Calculated properties

Task: estimate the DFT-r2SCAN result for PbZn2SeTe2 (Cm).
Answer: hole mass (harmonic mean over directions) 0.411 m_e